Calculated properties

compound, symmetry, case, method, remark, result
MnPdAl2, P4/mmm, -, optB86b-vdW+SOC, -, net magnetic moment 0.50 μB per atom
Sc3MoN4, "P2/c, no. 13", -, PBEsol, -, lowest optical phonon at the zone centre (negative if imaginary) 138.2 cm⁻¹
VSeSN3Cl2, P-1, -, rev-vdW-DF2, -, formation energy -0.30 eV per atom
Ti2Co2In, "P4/mbm, no. 127", "(100) facet, 10.5 Å thin film", r²SCAN+rVV10, -, work function 3.80 eV
Pd9Au2Ag, "P4/mmm, no. 123", "neutral N in an interstitial position (N_i), 24 atoms per supercell, pure elements as reference", PBEsol, -, formation energy 2.36 eV
YAgTeSe, "P2/m, no. 10", -, HSE06, -, volume 27.0 Å³ per atom
Mg3BN3, "P4/mmm, no. 123", "Mn atom occupying a Mg lattice site (MnMg) (5-fold site), 1 in every 24 substituted", OFR2, -, net spin moment of the cell 5 μB; largest spin moment on one atom 4.122 μB
Ba3NiGe2O8, "P-3m1, no. 164", -, DSH, -, calculated gap between filled and empty levels 6.715 eV; largest spin moment on one atom 1.869 μB
Be4Cd11GaSe16, "I-42m, no. 121", -, PBEsol, -, calculated widest gap near the Fermi level 0.951 eV; calculated gap between filled and empty levels 0.000 eV
Sc3In2Te6, "C2/m, no. 12", "(110) facet, 11.9 Å thin film", LDA, -, ionization potential 4.97 eV
Ba4AuPSeS, "Pm, no. 6", -, PBEsol, doubtful: the gap is so narrow that the bands may be inverted, hole mass (harmonic mean over directions) 0.538 m_e
MgBeSi2As4, "I-4, no. 82", "Ga atom occupying a Si lattice site (GaSi) (site 2 of 2), 1 in every 10 substituted", PBEsol, -, substitution energy 0.15 eV